Computed values

* gas-phase reaction Sn(OiPr)4 + HF → SnF(OiPr)3 + iPrOH: PBE0-D3(BJ) (remark: not checked against measurements; the saddle lies below the separated products; the reactants first form a complex; the barrier from the reactants' complex may be much higher) enthalpy of activation at 298 K (one step, relative to separated reactants) -31.3 kJ/mol, ΔS_act at 298 K, 1 bar (one step, reactants at infinite separation) -135 J/(mol K)
* CoSi2 (cobalt disilicide) (Fm-3m), (1 0 0)-oriented surface, fluorite-type structure, 15.9 Å slab, relaxed in the 1×1 cell, cut between atomic planes 1.33 Å apart, with Co outermost on one side and Si on the other: r2SCAN (remark: r2SCAN probably overstates the clean faces' magnetism) work function φ (on the side cut with Co outermost) 3.8 eV, work function φ (on the side cut with Si outermost) 4.8 eV
* gas-phase abstraction Cu(iPr-amd) + OH → Cu(CH3CH(CH3)NC(CH2)NCH(CH3)CH3) + H2O, iPr-amd: N,N'-diisopropylacetamidinate: transition-state theory with Eckart tunneling on ωB97M-V//ωB97X-D3(BJ) (remark: not checked against measurements; overstated, as the saddle lies below the reactants; the pair may be trapped as a complex) log10 per-collision reaction probability (HPL, 100 °C) 0.0, log10 per-collision reaction probability (HPL, 200 °C) -0.1, log10 per-collision reaction probability (HPL, 300 °C) -0.5, log10 per-collision reaction probability (HPL, 400 °C) -1.0
* GeTe (germanium telluride) (R3m), cleavage fracture on (11-20) planes, polar rhombohedral structure, cut between atomic planes 2.09 Å apart, with Ge and Te outermost on both sides: PBEsol on rescaled r2SCAN geometries (remark: not checked against measurements) relaxed work of separation W_sep in the 1×1 surface cell (both surfaces combined) 0.866 J/m2, rigid decohesion energy (sum over both surfaces, no relaxation) 1.187 J/m2, maximum traction under rigid separation (estimated at the r2SCAN peak-traction opening) 8.26 GPa